{"compound": "the aqueous cleavage of the Si-O bond of Si(OH)3-OAs(OH)2 (a cluster model of arsenic-doped oxide) by HF2⁻", "system": "3 further explicit waters, etchant at 1 mol/L, associative path", "method": "ωB97M-V/C-PCM//B3LYP-D4", "remark": "this method missed its lab check", "ΔG‡ at 25 °C (maximum rise in G from the reactants or any prior minimum) [kJ mol⁻¹]": 45.9, "decadic logarithm of the Eyring–Polanyi rate per bond in s⁻¹ at 25 °C with etchant at 1 mol dm⁻³": 4.8}
{"compound": "Mo(110) (clean surface)", "system": "reaction [C2H5O]* + Mo(CO)6 → [C2H5O]Mo(CO)5* + CO at a full inhibitor layer of ethanol (bound by EtOH → C2H5O* + ½ H2; 5.9 per nm²), cell footprint 1.54 nm²", "method": "optB88-vdW//r2SCAN+rVV10", "remark": "not checked against measurements; the separated products may be too high", "reaction energy to the fully separated products, referenced to the separated reactants [eV]": -0.39}
{"compound": "free-standing (101̄0)-cut membrane of corundum-structured Ga₂O₃ (R3̄c) comprising 6 cationic layers", "system": "indexed with a = 5.0 Å, b = 5.0 Å, c = 13.4 Å, no adsorbates", "method": "one-shot HSE06 on r2SCAN+rVV10 orbitals and geometries", "remark": "not checked against measurements", "E_surf (mean of both faces) [J/m²]": 1.54, "energy relative to the bulk β (C2/m) phase [meV per cation]": 610.4, "energy of the crystal that it was cut from relative to the bulk β (C2/m) phase [meV per cation]": 72.4}
{"compound": "vacuum-separated Hf₀.₅Zr₀.₅O₂ (100) slab containing 6 cation planes and constructed from the nonpolar orthorhombic structure (space group Pbcn)", "system": "orientation given in the axes of a 4.9 × 5.7 × 5.2 Å cell, Hf planes alternating with Zr planes, 1 H₂O per surface, in-plane cell area 30 Å²", "method": "r2SCAN+rVV10", "remark": "not checked against measurements", "cation interlayer distance d_1,2, counted from the surface and averaged over the two sides of the slab [angstrom]": 2.496, "cation interlayer distance d_2,3, counted from the surface and averaged over the two sides of the slab [angstrom]": 2.474, "cation interlayer distance d_3,4, counted from the surface and averaged over the two sides of the slab [angstrom]": 2.477}